Task: estimate the r2SCAN ΔSCF on r2SCAN+rVV10 geometries result for a surface Ni atom (bonded to 6 Al and 4 Ni, and to C of the adsorbate; 0.1 Å below the adsorbate-free surface's top heavy atom; one of 2 alike) beside reacted hexafluorobutadiene (split into 2 × F (on Al) and C4F4 (on Al and Ni)) on bare NiAl (110) substrate (1.08 nm⁻² coverage) (remark: its lab check passed, but had no case like this; other products may be lower).
Answer: Ni 2p3/2 core-level binding energy (CLBE, Fermi-level reference, aligned to one measured peak) 852.80 eV, Ni 2p3/2 core-level shift with respect to the substrate line -0.07 eV, ΔBE_initial(Ni 2p3/2) vs. substrate peak 0.07 eV and final-state contribution to the Ni 2p3/2 core-level shift relative to the substrate peak -0.14 eV

Q: What does RPBE ΔSCF on r2SCAN+rVV10 geometries give for a surface Ni atom (bonded to 4 Si, and to Si of the adsorbate; level with the adsorbate-free surface's top heavy atom) beside reacted Si2Cl6 (split into Cl4Si2 (on Ni and Si) and 2 × Cl (on Si)) on bare (010) surface of NiSi (space group Pnma, b < a and b < c) (0.89 nm⁻² coverage) (remark: its lab check passed, but had no case like this; the thin slab distorts; the surface is metastable, as it has a lower form; its calibration, in a metal, may not carry over; other products may be lower)?
A: The Ni 2p3/2 core-level binding energy (CLBE, Fermi-level reference, aligned to one measured peak) is 853.66 eV.